When PdCuTe4 [P2/m] is calculated with LDA (VWN), the density of states N(E) averaged over approximately EF ± 0.4 eV is 0.526 states/eV per atom.
We ran r2SCAN+D3(BJ) on a sheet of GaSe (two stacked monolayers, same orientation, selenium above deeper-lying selenium) and found that its calculated band gap is 1.87 eV.
We ran DFT-r2SCAN on Cu2PdAuSn2 [P4/nmm] ((2,2) superlattice) and found that its heat of formation is -0.14 eV per atom.
When Hf2Pd2Ni2ZnGa [P-4m2] ((2,2) superlattice) is calculated with OFR2, the V/N is 14.7 A^3/atom.
We ran DFT-HSE06 on NaTmS2 [R-3m] and found that its net magnetization is 0.50 Bohr magnetons per atom.
When InBr [Fm-3m] is calculated with DFT (LDA), the harmonic mean of the directional hole effective masses is 0.160 m_0.
We ran SCAN on Mo2AlN [P-6m2] and found that its density of states N(E) averaged over approximately EF ± 0.4 eV is 0.624 states/eV per atom.
When a sheet of Mn2Ga2Se5 (two layers, parallel, Se over Ga) is calculated with DFT-HSE06, the net magnetization is 1.11 Bohr magnetons per atom.
When Co6NiPt [P4/mmm] ((1,1) superlattice) is calculated with DFT-HSE06 (remark: doubtful: it includes the strain energy of another functional's geometry), the heat of formation is -0.13 eV per atom.
We ran DFT-r2SCAN on MnFeCo2Si2 [P2_1/c] ((2,2) superlattice) and found that its heat of formation is -0.38 eV per atom.
When Fe3CoAl4 [P4/mmm] is calculated with DFT-PBEsol, the density of states N(E) averaged over approximately EF ± 0.4 eV is 0.963 states/eV per atom, the spin polarization ratio near the Fermi energy is -49.76 % and the largest on-site spin moment is 0.718 Bohr magnetons.
We ran DFT-r2SCAN on HgCdSTe [R3m] and found that its a-axis length is 4.423 angstrom, its lattice parameter c is 21.63 angstrom, its ρ is 6.426 g cm⁻³, its ⟨dNN⟩ is 2.626 angstrom and its average distance from Hg to its 4 nearest neighbors is 2.701 angstrom.
When Fe4InGa [P-3m1] ((1,1) superlattice) is calculated with DFT-r2SCAN, the bulk elastic modulus is 143 GPa.
When Zr2Sc2Co3Ga [P4mm] (2 + 2 superlattice) is calculated with SOGGA11, the heat of formation is -0.42 eV per atom.
We ran DFT-r2SCAN on Hf4GaSn [P4/mcc] (1 + 1 superlattice) (remark: doubtful: two programs disagree under PBEsol) and found that its ρ is 12.02 g cm⁻³.
We ran DFT-PBEsol on Ta2NiRh [P2/m] ((2,2) superlattice) and found that its V/N is 14.7 A^3/atom.
We ran DFT-HSE06 on CsRbCu2SSe [Cm] (2 + 2 superlattice) and found that its calculated band gap is 2.78 eV.
We ran DFT-r2SCAN on MgCdTeSe [P4mm] ((4,4) superlattice) and found that its density of states N(E) averaged over approximately EF ± 0.4 eV is 0.134 states/eV per atom.
We ran DFT-PBEsol on Ag3Al [Pmmn] and found that its density of states N(E) averaged over approximately EF ± 0.4 eV is 0.301 states/eV per atom.
We ran DFT-PBEsol on Pb2Sn4S4TeSe [Cm] ((2,2) superlattice) and found that its V/N is 27.5 A^3/atom.
We ran HSE12+SOC on Hf4AgHgN2 [P-6m2] (1 + 1 superlattice) and found that its V/N is 16.3 A^3/atom.
When ZnHgAs2P2 [R3m] (1 + 1 superlattice) is calculated with DFT-r2SCAN, the calculated band gap is 0.00 eV.
When a sheet of PbAt2 (two layers, parallel, At over Pb) is calculated with rev-vdW-DF2, the calculated lowest direct band-gap energy E_dir is 1.898 eV.
When CsRbZn2P2 [P-3m1] is calculated with SCAN+rVV10, the electron effective mass is 0.39 m_0.
We ran DFT-PBEsol on Fe4Ti2SiGe [P4/nmm] ((2,2) superlattice) (remark: doubtful: the gap is so narrow that the bands may be inverted) and found that its electron effective mass is 0.92 m_0.
When TaNbMn2Fe2 [Pmma] ((2,2) superlattice) is calculated with PET-OMat-S (machine-learned potential), the bulk elastic modulus is 182 GPa.
When BeCu2SiSe4 [Amm2] is calculated with PET-MAD-S 1.6 (machine-learned potential), the V/N is 19.8 A^3/atom.
We ran MS-B86bl on PbSnTeSe [Pc] ((2,2) superlattice) and found that its V/N is 32.3 A^3/atom.
We ran PET-OMAD-S (machine-learned potential) on Hf2Zr2C2SeS [P-6m2] ((3,3) superlattice) and found that its V/N is 15.2 A^3/atom.
We ran DFT-r2SCAN on LuNbCo4 [F-43m] (remark: doubtful: the cells may be in different spin or electronic states, so their differences needn't come from the stated change) and found that its density of states N(E) averaged over approximately EF ± 0.4 eV is 1.218 states/eV per atom.
We ran DFT-r2SCAN on TlRbLi2Se2 [P4mm] (remark: doubtful: it includes the strain energy of another functional's geometry) and found that its heat of formation is -1.15 eV per atom.
We ran DFT-HSE06 on B2 MoW ((1,1) superlattice) and found that its elastic Debye temperature θD is 432.6 K.